Simulation summary

According to DFT-PBEsol, trigonal TiSb2Rh9 (space group P-3m1) (using the TiV2Rh9 cell parameters) has a lowest optical phonon frequency at Γ (imaginary shown as negative) of 99.45 cm⁻¹.
According to hybrid DFT (HSE06), cubic V6RhGa (space group Pm-3) has a calculated band gap E_g of 0.00 eV.